DFT results

crystal & system & functional & remark & result \\
\hline
the reaction Mo(N(CH3)2)2(NH3)* → Mo(N(CH3)2)2* + NH3* on Mo/N-terminated β-Mo2N(001) & - & harmonic transition-state theory on r2SCAN+rVV10//rev-vdW-DF2 & the same calculation in rev-vdW-DF2 missed its lab check on barriers & 200 °C forward rate constant, log10(k/s⁻¹) 1.7; 300 °C forward rate constant, log10(k/s⁻¹) 4.2; 400 °C forward rate constant, log10(k/s⁻¹) 5.9 \\
bcc Mo Σ3 (111)[1$\bar{1}$0] symmetric tilt GB with Mg at the boundary & solute in place of Mo, solute density per area 2.91 nm⁻² & r2SCAN + Landauer transport & this method missed its lab check on pure metals' clean boundaries; the functionals differ widely on the added resistance; may not be converged & additional specific resistance due to the solute 0.135 fΩ m²; resistance-area product 0.921 fΩ m²; mean electron reflectivity 52.7 %; area-normalised Landauer conductance, G/A 0.5721 ×10¹⁵ S/m² \\
amorphous HfO$_{2}$ with 6.7×10¹⁴ OH/cm² & tricarbonyl(trimethylenemethane)ruthenium adsorbed on a full inhibitor layer of bis(dimethylamino)dimethylsilane (bound by SiMe2(NMe2)2 + H* → SiC4H12N* + C2H7N; 1.7 per nm²), less one molecule per cell,, 10 Pa gas pressure, 1.19 nm² cell & transition-state theory on optB88-vdW//r2SCAN+rVV10 & not checked against measurements; one patch of a glass that a learned potential made; with estimated vibrations & log₁₀ of the equilibrium fractional surface coverage of the undissociated molecule at 250 °C, reactions excluded -3.0 \\
amorphous InGaZnO$_{4}$ (a-InGaZnO$_{4}$) & O atom (bonded to 3 In and 1 Ga; 3.30 Å from the defect) at interstitial H (charge -1; as a hydroxyl; nearest metals Zn at 2.2 Å, Ga at 2.4 Å, Ga at 2.6 Å, In at 2.7 Å and Ga at 3.1 Å) & HSE06 on r2SCAN geometries & such values missed their lab check; a learned potential made the glass; the structure isn't a minimum in HSE06; metals trap two of the electrons, and in HSE06 such forms are almost never as stable as charge +1; includes a lasting rearrangement of the glass & ¹⁷O quadrupole coupling C_Q (eQV_zz/h) 2.50 MHz \\